Simulation summary

We ran r²SCAN on Cu4Au4Zn (I4/mmm) and found that its NN Au–Zn separation is 2.61 Å and its NN Cu–Au separation is 2.66 Å. When MgRhCuIn (Pmmm) is calculated with r²SCAN, the real dielectric function ε_1(633 nm) is -0.89 and the ε″(633 nm) is 8.2.